Calculations on a surface Ga atom (bonded to 3 O, and to Cl of the adsorbate; 0.1 Å above the adsorbate-free surface's top heavy atom; Ga-O 1.81 to 1.91 Å, Ga-adsorbate Cl 2.22 Å) beside reacted ZrCl4 (split into Cl3Zr (on Ga and O) and Cl (on Ga)) on bare (010)-oriented β-Ga₂O₃ surface (at a coverage of 0.73/nm²) with PBEsol ΔSCF on r2SCAN+rVV10 geometries (remark: its lab check passed, but had no case like this; the surface is metastable, as it has a lower form; its calibration, in a metal, may not carry over; other products may be lower) yield an E_B(Ga 2p3/2) (adsorbate-free surface E_vac = 0, calibrated to one experimental line) of 1123.57 eV.